First-principles data

Compound, System, Theory, Remark, Energy relative to rutile [meV per formula unit]
anatase TiO2 supercell of 12 formula units with 2 Zn and 4 Ta substituting for Ti, "most stable of the configurations tested, unstressed", LDA, the same calculation in r2SCAN+rVV10 missed its lab check; these methods wrongly put other TiO2 phases below rutile, 3.5